[hybrid DFT (HSE06)] Ba₅Si₂N₆ in P2₁2₁2₁, substitutional Tb impurity at the Ba site, 4a site at (0.17, 0.74, 0.23) (remark: further charges may be stable; 4f levels left out): (+1/0) CTL above the VBM = 2.10 eV, (+1/0) CTL below the CBM = 0.37 eV
[hybrid DFT (HSE06)] ordered Hf₀.₅Zr₀.₅O₂ in Pc, substitutional Sr impurity at the Hf site next to a substitutional W impurity at the Hf site, ordered mixed crystal (remark: the host may rearrange around Sr_Hf–W_Hf(+3); the host may rearrange around Sr_Hf–W_Hf(+2)): (+3/+2) CTL above the VBM = 0.43 eV, (+3/+2) CTL below the CBM = 5.16 eV
[r2SCAN with HSE06 band edges] Al₂Ca₂O₅ in Fmmm, missing Al atom, 8g site at (0.32, 0, 0): (−2/−3) CTL above the VBM = 2.02 eV, (−2/−3) CTL below the CBM = 3.14 eV
[DD-RSH-CAM] TeOF₂ in P2₁, missing O atom, 2a site at (0.2, 0.54, 0.94): (+2/0) CTL above the VBM = 4.14 eV, (+2/0) CTL below the CBM = 3.32 eV
[hybrid DFT (HSE06)] wollastonite-1A (CaSiO₃), interstitial H: (+1/−1) CTL above the VBM = 4.56 eV, (+1/−1) CTL below the CBM = 2.10 eV
[r2SCAN+rVV10 with HSE06 band edges] Nb₂Se₉ in P-1, missing Se atom, Wyckoff 2i, at 0.23 0.43 0.09 in direct coordinates (remark: further charges may be stable; From another starting structure this defect rearranged the whole cell, so a lower form exists, its energies are upper limits, and its levels may be wrong): (+2/+1) CTL above the VBM = 0.02 eV, (+2/+1) CTL below the CBM = 1.46 eV, (+1/0) CTL above the VBM = 0.44 eV, (+1/0) CTL below the CBM = 1.04 eV, (0/−2) CTL above the VBM = 0.98 eV, (0/−2) CTL below the CBM = 0.50 eV
[hybrid DFT (HSE06)] Rb3PdH5 in P4/mbm, H vacancy, site 2b at 0 0 0.5 (remark: further charges may be stable): (+1/0) CTL above the VBM = 2.64 eV, (+1/0) CTL below the CBM = 1.16 eV, (0/−1) CTL above the VBM = 3.53 eV, (0/−1) CTL below the CBM = 0.27 eV
[DD-RSH-CAM] Sr₄SbAsO in I4mm, substitutional Te impurity at the Sb site: (+1/0) CTL above the VBM = 1.94 eV, (+1/0) CTL below the CBM = 0.01 eV
[hybrid DFT (HSE06)] antifluorite Na2S in Fm-3m, F on S's site: (+1/0) CTL above the VBM = 2.99 eV, (+1/0) CTL below the CBM = 0.54 eV
[DD-RSH-CAM] MgHgZn2S4 in I-42m, Mg on Zn's site (remark: further charges may be stable): (+2/0) CTL above the VBM = 0.11 eV, (+2/0) CTL below the CBM = 3.19 eV
[DD-RSH-CAM] Nb3TeI7 in P3m1, Te vacancy: (+1/0) CTL above the VBM = 0.43 eV, (+1/0) CTL below the CBM = 0.91 eV, (0/−1) CTL above the VBM = 1.28 eV, (0/−1) CTL below the CBM = 0.06 eV
[DD-RSH-CAM] Bi₂TbO₄Br in P4/mmm, substitutional Fe impurity at the Tb site (remark: 4f levels left out): (0/−1) CTL above the VBM = 2.37 eV, (0/−1) CTL below the CBM = 0.47 eV
[r2SCAN with HSE06 band edges] MoMgBa₂O₆ in Fm-3m, substitutional K impurity at the Ba site: (0/−1) CTL above the VBM = 0.75 eV, (0/−1) CTL below the CBM = 2.70 eV
[hybrid DFT (HSE06)] Y₂SrO₄ in Cmcm, substitutional Mn impurity at the Y site: (+1/0) CTL above the VBM = 1.36 eV, (+1/0) CTL below the CBM = 3.34 eV, (0/−1) CTL above the VBM = 2.57 eV, (0/−1) CTL below the CBM = 2.13 eV
[hybrid DFT (HSE06)] Hg₂GeSiAs₄ in I-4, interstitial H: (+1/0) CTL above the VBM = 0.09 eV, (+1/0) CTL below the CBM = 0.00 eV
[r2SCAN with HSE06 band edges] stannite-type SnCdCu₂S₄, substitutional Sb impurity at the Sn site: (+1/0) CTL above the VBM = 0.71 eV, (+1/0) CTL below the CBM = 0.35 eV
[DD-RSH-CAM] SmBO3 in P-1, O vacancy, site 2i at 0.03 0.03 0.77 (remark: further charges may be stable; 4f levels left out): (+2/0) CTL above the VBM = 5.42 eV, (+2/0) CTL below the CBM = 3.39 eV, (0/−1) CTL above the VBM = 7.04 eV, (0/−1) CTL below the CBM = 1.77 eV, (−1/−2) CTL above the VBM = 7.15 eV, (−1/−2) CTL below the CBM = 1.66 eV
[DFT (r2SCAN)] alpha-quartz SiO2 in P3221, vacancy of O next to interstitial H (remark: v_O–H_i(+3) is lower with its parts further apart; v_O–H_i(+3) may not be converged): (+3/+1) CTL above the VBM = 0.31 eV
[r2SCAN with HSE06 band edges] orthorhombic Zr₂WO₁₂P₂, missing O atom, 8d: 0.03, 0.17, 0.42 (remark: further charges may be stable): (+2/0) CTL above the VBM = 3.12 eV, (+2/0) CTL below the CBM = 2.15 eV
[r2SCAN+rVV10 with HSE06 band edges] K3NbSe4 in Pnma, interstitial H: (+1/−1) CTL above the VBM = 1.58 eV, (+1/−1) CTL below the CBM = 1.08 eV
[DD-RSH-CAM] SnCuEr₃S₇ in P6₃, Er on the Sn site (remark: further charges may be stable; 4f levels left out): (0/−1) CTL above the VBM = 0.97 eV, (0/−1) CTL below the CBM = 1.91 eV
[hybrid DFT (HSE06)] RbZn₂HP₂O₈ in P-1, interstitial Zn (remark: further charges may be stable): (+2/0) CTL above the VBM = 2.99 eV, (+2/0) CTL below the CBM = 2.97 eV
[hybrid DFT (HSE06)] orthorhombic Cu₂BaSe₂, missing Cu atom, 4c site (0.06, 0.25, 0.89): (0/−1) CTL above the VBM = 0.03 eV, (0/−1) CTL below the CBM = 1.66 eV
[r2SCAN with HSE06 band edges] CdO in Fm-3m, substitutional Y impurity at the Cd site (remark: Its formation energy is below zero at every Fermi level, so either the crystal takes up this defect in bulk, or a competing phase that would limit it isn't listed): (+1/0) CTL above the VBM = 0.89 eV, (+1/0) CTL below the CBM = 0.01 eV
[r2SCAN with HSE06 band edges] MoN₂ in P6₃/mmc, interstitial H: (+1/0) CTL above the VBM = 1.52 eV, (+1/0) CTL below the CBM = 0.05 eV
[r2SCAN with HSE06 band edges] HfK₂H₆ in P-62m, substitutional Tb impurity at the K site (remark: 4f levels left out): (+2/+1) CTL above the VBM = 3.46 eV, (+2/+1) CTL below the CBM = 1.42 eV, (+1/0) CTL above the VBM = 4.01 eV, (+1/0) CTL below the CBM = 0.88 eV, (0/−1) CTL above the VBM = 4.56 eV, (0/−1) CTL below the CBM = 0.32 eV
[hybrid DFT (HSE06)] BaMg3(CO3)4 in R32, F on O's site, site 9e at 0.87 0 0.5: (+1/0) CTL above the VBM = 3.76 eV, (+1/0) CTL below the CBM = 3.05 eV, (0/−1) CTL above the VBM = 4.13 eV, (0/−1) CTL below the CBM = 2.68 eV
[hybrid DFT (HSE06)] ZnHg₂Te₃ in Cc, missing Hg atom, 4a site at (0, 0.08, 0): (0/−2) CTL above the VBM = 0.21 eV, (0/−2) CTL below the CBM = 0.45 eV
[r2SCAN with HSE06 band edges] LiCsCN₂ in P2/c, substitutional Si impurity at the N site (remark: further charges may be stable): (+3/+2) CTL above the VBM = 1.17 eV, (+3/+2) CTL below the CBM = 2.84 eV, (+2/+1) CTL above the VBM = 1.22 eV, (+2/+1) CTL below the CBM = 2.79 eV, (0/−1) CTL above the VBM = 2.57 eV, (0/−1) CTL below the CBM = 1.44 eV
[hybrid DFT (HSE06)] SrZr(PO4)2 in P-1, O vacancy, site 2i at 0.31 0.9 0.58 (remark: further charges may be stable): (+2/0) CTL above the VBM = 3.18 eV, (+2/0) CTL below the CBM = 2.92 eV
[hybrid DFT (HSE06)] BN in F-43m, missing N atom (remark: v_N can rearrange into a lower defect): (+3/+2) CTL above the VBM = 0.49 eV, (+3/+2) CTL below the CBM = 5.31 eV, (+2/+1) CTL above the VBM = 0.64 eV, (+2/+1) CTL below the CBM = 5.15 eV, (+1/0) CTL above the VBM = 4.66 eV, (+1/0) CTL below the CBM = 1.14 eV
[r2SCAN with HSE06 band edges] NaKS in Pnma, missing K atom (remark: further charges may be stable): (0/−1) CTL above the VBM = 0.93 eV, (0/−1) CTL below the CBM = 2.68 eV